DFT results

Compound	Case	Theory	Remark	Result
NiCp(NO) adsorbed on Ni/Si-terminated NiSi(111) precovered with 4.3 I per nm²	1.16 nm² cell	rev-vdW-DF2	the layer rearranges into a higher form than its reference, and a lower one may exist	maximum C–C bond distance in the adsorbate 1.45 angstrom; Ni–N bond distance in the adsorbate 2.04 angstrom; N–O bond distance in the adsorbate 1.52 angstrom
Rh(CH$_3$C(O)CHC(CH$_2$)O)(C$_2$H$_4$)$_2$ adsorbed on the Rh(100) surface	-	rev-vdW-DF2	some starts fell apart, so it may be short-lived	maximum C–C bond distance in the adsorbate 1.51 angstrom; d$_{max}$(C-O) within the adsorbate 1.34 angstrom; Rh–O bond distance in the adsorbate 2.38 angstrom
cod adsorbed on Al/Cu-terminated θ-CuAl2(101)	cod: 1,5-cyclooctadiene	rev-vdW-DF2	-	maximum C–C bond distance in the adsorbate 1.54 angstrom
Zr(CH3C(CH2)CH3)CpCl2 adsorbed on Al-terminated D023-ZrAl3(110)	-	rev-vdW-DF2	a bond is so stretched that an adsorbate may be little more than its pieces; some starts fell apart, so it may be short-lived	maximum C–C bond distance in the adsorbate 1.54 angstrom; d$_{max}$(Zr-C) within the adsorbate 2.57 angstrom; Zr–Cl bond distance in the adsorbate 2.66 angstrom